Computed values

| Crystal | Space group | System | Functional | Result |
|---|---|---|---|---|
| tetragonal ordered ZnS$_{0.5}$Se$_{0.5}$ | No. 122 | +1% biaxial strain in the (110) plane | BLYP | strain energy 1.547 meV/atom; mean in-plane normal stress in the tension-positive convention 1.085 GPa |
| triclinic CdZn$_3$SSe$_2$Te | No. 1 | +1.6% uniaxial strain along [001] | Stillinger-Weber (force field) | strain energy 1.704 meV/atom; uniaxial stress (tension positive) 1.390 GPa |
| MgAl2Se4 | I-42m | -1.5% biaxial strain in the (001) plane | TM | strain energy 3.058 meV/atom; mean in-plane normal stress in the tension-positive convention -1.348 GPa |
| cubic SnCoMnTi | No. 216 | +1.5% biaxial strain in the (001) plane | PET-OMat-S (machine-learned potential) | strain energy 5.866 meV/atom; mean in-plane normal stress in the tension-positive convention 4.400 GPa |